Calculated properties

With r²SCAN+rVV10, we obtain for the reaction Sn (second layer) + Si (top layer) → Sn (top layer) + Si (second layer) (direct exchange between the top two layers; the two bonded atoms swap places directly, with no adatom or vacancy to help) on H-terminated Si(001)-(2×1) under −1.5% in-plane strain (surface cell area 2.29 nm²) a ZPE correction to Ea of -0.08 eV and a difference in zero-point energy between products and reactants (products minus reactants) of -0.03 eV.
With r²SCAN+rVV10, we obtain for the reaction SiH2Cl2(g) → SiH2Cl* + Cl* (dissociative adsorption) at the two atoms of one dimer (bare Si and bare Si) on H-passivated Si(001)-2×1, except at the reaction site, with a single subsurface As atom just below that site (surface cell area 2.36 nm²) a ZPE correction to the activation barrier, relative to the adsorbed state of -0.01 eV, a zero-point energy correction to the transition-state energy relative to the separated reactants of 0.00 eV, a zero-point vibrational energy (ZPVE) correction to the adsorption energy of the reactant before it reacts of 0.01 eV and a zero-point vibrational contribution to the energy of reaction, with the separated reactants as the zero of energy and the product as the final state of 0.02 eV.
With r²SCAN+rVV10, we obtain for the etch step *NH + HBr(g) → Br (on 1 Ga) + *NH-H (HBr splitting its H-Br bond; once the site has reacted with 1 HBr) on clean GaN(10-10) surface (0.99 nm² supercell) a zero-point energy correction to the barrier relative to the adsorbed reactant of -0.07 eV, a ZPE correction to the transition-state energy relative to the separated reactants of -0.03 eV, a zero-point vibrational energy (ZPVE) correction to the pre-reaction adsorption energy of 0.04 eV and a zero-point energy difference, product minus isolated reactants of 0.16 eV.
With r²SCAN+rVV10, we obtain for the reaction OH* + aniline → NHPh* + H2O (surface group's replacement) on OH-covered a-SiO2 with 4.1 OH nm⁻² (surface cell area 1.45 nm²) (remark: one patch of a glass that a learned potential made) a ZPE correction to the activation barrier, relative to the adsorbed state of -0.14 eV, a zero-point energy correction to the transition-state energy relative to the separated reactants of -0.12 eV, a zero-point vibrational energy (ZPVE) correction to the adsorption energy of the reactant before it reacts of 0.02 eV and a zero-point vibrational contribution to the energy of reaction, from isolated reactants to isolated products of -0.12 eV.